According to PBE+D3, double perovskite Cs2CuBiCl6 in Fm-3m, cubic (at 2 GPa) has a lowest optical phonon at the zone centre (negative if imaginary) of 54.52 cm⁻¹.
According to PBEsol, TiZrN2 in P4/mmm, tetragonal has a density of 6.477 g/cm³, a mean distance to the nearest neighbour of 2.197 Å, a lattice constant a of 3.122 Å, a lattice constant c of 4.394 Å and a mean distance from the Ti site to its 6 nearest neighbours of 2.204 Å.
According to r2SCAN, TiTa2Nb3N6 in P3m1, trigonal (+0.8% biaxial strain in the (0001) plane) has a strain normal to the (0001) plane of -0.253 %.
According to PET-OMAD-S (machine-learned potential), Sc4AlN5 in R-3m, rhombohedral has a volume of 10.6 Å³ per atom.